- zinc blende gallium arsenide [#216], antisite arsenic on the gallium sublattice paired with antisite gallium on the arsenic sublattice, charge -1, spin 1/2, about C3v symmetry, nucleus: As with 3 Ga at 2.46 Å and 1 As at 2.52 Å, with the most spin, mean of 3 alike: PBEsol on HSE06 geometries (remark: this charge is never the stable one) ⁷⁵As nuclear quadrupole coupling constant 88.7 MHz, local spin population from Voronoi analysis 0.116 electrons
- wurtzite gallium nitride, arsenic-on-nitrogen substitution paired with a manganese-on-gallium substitution, charge +1, spin 3/2, about Cs symmetry, nucleus: As with 1 Mn at 2.28 Å and 3 Ga at 2.30 to 2.31 Å, part of the defect, 2.28 Å from the atom with the most spin: r²SCAN on HSE06 geometries ⁷⁵As nuclear quadrupole coupling constant 125 MHz, local spin population from Voronoi analysis -0.126 electrons